Task: estimate the detailed balance with unit sticking on rev-vdW-DF2 result for adsorbed H2O on Rh(211) (remark: this method missed its lab check on binding energies).
Answer: log10 k_des(200 °C) in s⁻¹ 8.3, log10 k_des(300 °C) in s⁻¹ 9.3 and log10 k_des(400 °C) in s⁻¹ 10.0

Q: What does detailed balance with unit sticking on r²SCAN+rVV10//rev-vdW-DF2 give for adsorbed CH3C(CH2)CH3 on the Ru/Si-terminated (110) surface of CsCl-type RuSi (remark: the same calculation in rev-vdW-DF2 missed its lab check on binding energies)?
A: The log10 k_des(200 °C) in s⁻¹ is 7.8, the log10 k_des(300 °C) in s⁻¹ is 9.4 and the log10 k_des(400 °C) in s⁻¹ is 10.5.

Task: estimate the detailed balance with unit sticking on r²SCAN+rVV10//rev-vdW-DF2 result for Ta(CH3O)5 adsorbate on Al3Ta(110), Al-terminated (remark: the same calculation in rev-vdW-DF2 missed its lab check on binding energies; some starts fell apart, so it may be short-lived).
Answer: log10 k_des(200 °C) in s⁻¹ -19.1, log10 k_des(300 °C) in s⁻¹ -12.2 and log10 k_des(400 °C) in s⁻¹ -7.4

Task: estimate the detailed balance with unit sticking on optB88-vdW//rev-vdW-DF2 result for C2H4 on Al/Rh-terminated RhAl(110) (remark: the same calculation in rev-vdW-DF2 missed its lab check on binding energies).
Answer: log10 k_des(200 °C) in s⁻¹ 5.8, log10 k_des(300 °C) in s⁻¹ 7.6 and log10 k_des(400 °C) in s⁻¹ 8.8

Q: What does detailed balance with unit sticking on optB88-vdW//rev-vdW-DF2 give for AlH2(Me-amd) adsorbed on Al/Ni-terminated NiAl(110) (Me-amd: N,N'-dimethylacetamidinate) (remark: the same calculation in rev-vdW-DF2 missed its lab check on binding energies)?
A: The log10 k_des(200 °C) in s⁻¹ is -3.5, the log10 k_des(300 °C) in s⁻¹ is 0.1 and the log10 k_des(400 °C) in s⁻¹ is 2.6.

Q: What does detailed balance with unit sticking on r²SCAN+rVV10//rev-vdW-DF2 give for Ti(CH3)Cl3 adsorbed on Si-terminated C54-TiSi2(111) (remark: the same calculation in rev-vdW-DF2 missed its lab check on binding energies; some starts fell apart, so it may be short-lived)?
A: The log10 k_des(200 °C) in s⁻¹ is 7.3, the log10 k_des(300 °C) in s⁻¹ is 9.1 and the log10 k_des(400 °C) in s⁻¹ is 10.3.

Q: What does detailed balance with unit sticking on RPBE//rev-vdW-DF2 give for adsorbed SiBr2I2 on Si-terminated tetragonal MoSi2(112) (remark: the same calculation in rev-vdW-DF2 missed its lab check on binding energies; an adsorbate has partly split)?
A: The log10 k_des(200 °C) in s⁻¹ is 10.9, the log10 k_des(300 °C) in s⁻¹ is 11.8 and the log10 k_des(400 °C) in s⁻¹ is 12.4.

Q: What does detailed balance with unit sticking on r²SCAN+rVV10//rev-vdW-DF2 give for adsorbed AlF(N(CH3)2)2 on the aluminum-terminated (100) surface of RuAl (remark: the same calculation in rev-vdW-DF2 missed its lab check on binding energies)?
A: The log10 k_des(200 °C) in s⁻¹ is -18.4, the log10 k_des(300 °C) in s⁻¹ is -11.7 and the log10 k_des(400 °C) in s⁻¹ is -7.0.